Crystal & Case & Functional & Remark & ΔE_barrier for the DW to pass the defect, overall, easier direction [eV] & ΔE_barrier for the DW to pass the defect, overall, harder direction [eV] \\
\hline
Al substituting for Hf at a (011)-oriented head-to-tail 90° domain wall in ferroelectric orthorhombic HfO₂ (Pca21) & a twin that exchanges b and c, by the operation (a,c,b), charge -1, defect at (0.5, 0.5, 0) of the non-polar parent's cell, one defect per 74 Å² of wall, wall moving with oxygen staying in its cation tetrahedron & LDA on r2SCAN+rVV10 geometries & not checked against measurements; the periodic cell distorts the wall's potential step; the wall slides freely from some places; only estimated from the clean wall's barrier; uncorrected for its images' field, which can attract the wall & 0.293 & 0.316 \\
V_Al–O_N at the 180° (101̄0) DW in w-AlN & the zigzag inversion boundary IDB*, charge -2, defect at (0.333, 0.667, 0) and (-0.333, 0.333, 0) of the non-polar parent's cell, one defect per 93 Å² of wall, wall moving held flat & r2SCAN on r2SCAN+rVV10 geometries & not checked against measurements; uncorrected for its images' field, which can attract the wall & 3.745 & 3.965 \\
V_O at the 180° domain wall parallel to (100) in the polar orthorhombic Pca2₁ phase of ZrO₂ & with the tetragonal pattern reversed and the polar layers in register, charge 0, defect at (0.25, 0.75, 0.25) of the non-polar parent's cell, 3-fold O site, one defect per 51 Å² of wall, wall moving with oxygen crossing the cation plane & PBEsol on r2SCAN+rVV10 geometries & not checked against measurements; the wall slides freely from some places & 0.426 & 0.460 \\
tetragonal PbTiO₃ with K replacing Pb at a head-to-tail 90° (101) domain wall & charge -1, defect at (0, 0, 0) of the non-polar parent's cell, one defect per 89 Å² of wall & r2SCAN on r2SCAN+rVV10 geometries & not checked against measurements; the periodic cell distorts the wall's potential step; uncorrected for its images' field, which can attract the wall; a lower bound & 0.131 & 0.188 \\
Fe in place of Ti paired with a vacancy of O at the head-to-tail 90° domain wall on (101) in tetragonal PbTiO3 & charge +1, defect at (0.5, 0.5, 0.5) and (1, 0.5, 0.5) of the non-polar parent's cell, one defect per 89 Å² of wall & r2SCAN on r2SCAN+rVV10 geometries & not checked against measurements; the periodic cell distorts the wall's potential step; uncorrected for its images' field, which can attract the wall; a lower bound & 0.073 & 0.587 \\
Al_Hf–V_O pair at the 180° (010) DW in polar o-phase Hf₀.₅Zr₀.₅O₂ (Pca2_1) & with the tetragonal pattern reversed and the polar layers in register, which is locally Pbca, cations ordered in planes that alternate along c, charge +1, defect at (0, 0, 0) and (0.25, -0.25, -0.25) of the non-polar parent's cell, 3-fold O site, one defect per 53 Å² of wall, wall moving with oxygen crossing the cation plane & r2SCAN+rVV10 & not checked against measurements; a well on the path isn't counted; uncorrected for its images' field, which can attract the wall & 0.954 & 1.668 \\
Y_Zr–V_O pair at the 180° (010) DW in polar o-phase ZrO₂ (Pca2_1) & with the tetragonal pattern reversed and the polar layers in register, which is locally Pbca, charge +1, defect at (0, 0, 0) and (-0.25, -0.25, -0.25) of the non-polar parent's cell, 3-fold O site, one defect per 54 Å² of wall, wall moving with oxygen crossing the cation plane & r2SCAN+rVV10 & not checked against measurements; a lower path may be missing; a well on the path isn't counted; uncorrected for its images' field, which can attract the wall & 0.765 & 1.479 \\
V_Ga–O_N at the 180° (101̄0) DW in w-GaN & the zigzag inversion boundary IDB*, charge -2, defect at (0.333, 0.667, 0) and (-0.333, 0.333, 0) of the non-polar parent's cell, one defect per 99 Å² of wall, wall moving held flat & LDA on r2SCAN+rVV10 geometries & not checked against measurements; uncorrected for its images' field, which can attract the wall & 4.175 & 4.239 \\